RbPS3 (R3m)
functional: DFT-HSE06
calculated band gap: 2.28 eV

MoW2Se4S2 (P3m1)
functional: DFT-HSE06
calculated least direct gap: 1.13 eV